Calculations on the reaction Al(MeCp)(CH3)2* → Al(CH3)2* + (MeCp)* on Al-terminated D023-ZrAl3(110) with rev-vdW-DF2 (remark: this method puts whole depositions too far uphill) yield a reaction energy (each species adsorbed separately) of -0.20 eV.
Calculations on the elementary step *SiBr₃CH₃ → *SiBr₂CH₃ + *Br on tetragonal-phase MoSi₂(110) with mixed Mo/Si termination with rev-vdW-DF2 (remark: not checked against measurements) yield a reaction energy (each species adsorbed separately) of -0.47 eV.
With rev-vdW-DF2//r2SCAN+rVV10, we obtain for the etch step (*Ge)GeI3 → *GeI + GeI2(g) (GeI2 leaving; once the site has reacted with 2 HI) on H-terminated Ge(100)-(2×1) (one H per dimer atom) (periodic slab with a lateral area of 1.28 nm²) (remark: r2SCAN+rVV10 missed its lab check on desorption; may include the relief of strain in an etched pit) a reaction energy (to the separated products) of 0.86 eV and a desorption energy of the gaseous product of 0.72 eV.
Calculations on the reaction NH3* + F* → NH2* + HF* on Ni/Si-terminated NiSi(010) (axes b < a < c) with RPBE//rev-vdW-DF2 (remark: not checked against measurements) yield a reaction energy (each species adsorbed separately) of 1.42 eV.
With optB88-vdW//rev-vdW-DF2, we obtain for breakdown of CH₂C(C)C(C)CH₂ already adsorbed on Al/Ru-terminated RuAl(110) into CH₂C(C)CC* and CH₂* (remark: not checked against measurements) a reaction energy (each species adsorbed separately) of 0.50 eV.
With r2SCAN+rVV10//rev-vdW-DF2, we obtain for the decomposition of surface-bound CH₃CO to surface-bound CH₃C and oxygen adatom on Ir(100) (remark: not checked against measurements) a reaction energy (each species adsorbed separately) of -0.14 eV.
Calculations on the etch step (*Ge)2(*GeCl)SiCl + H(g) → (*Ge)2SiHCl + *GeCl• (H• breaking the Si-Ge dimer bond, from the Si side) on Si₀.₅Ge₀.₅(100)-(2×1):Cl (one Cl per dimer atom) (Si centre, initial bonds to Cl/Ge/Ge/Ge of 2.04/2.38/2.39/2.46 Å, 2.46 Å bond ruptured, surface supercell of 1.22 nm²) with RPBE//r2SCAN+rVV10 (remark: not checked against measurements; one random arrangement of the alloy) yield a reaction energy (from the separated reactants to the product) of -1.20 eV.